Computed values

Q: What does r²SCAN give for Al1 Hf1 Pt1 (space group P-62m)?
A: The unscreened plasma frequency is 3.45 eV, the rms electron group velocity at E_F is 3.45 ×10⁵ m/s, the ρ_0 × λ is 16.1 ×10⁻¹⁶ Ω m², the plasma frequency along the direction where it is lowest is 2.55 eV, the plasma frequency along the direction where it is highest is 4.76 eV and the electrical resistivity times electron mean free path (ρ·λ) for transport along the best axis is 8.88 ×10⁻¹⁶ Ω m².

Task: estimate the HSE06 result for Br5 K1 Mn1 Pb1 (space group C2/c).
Answer: largest unsigned sphere-projected magnetic moment among manganese sites 4.43 Bohr magnetons

Task: estimate the r²SCAN result for Fe3 Pt4 Ta2 (space group C2/m).
Answer: μ_0M_s 0.73 T and P(E_F) -38 %

Task: estimate the r²SCAN result for Ga1 O6 Tm3 (space group Cmc21).
Answer: enthalpy of formation -3.5 eV/atom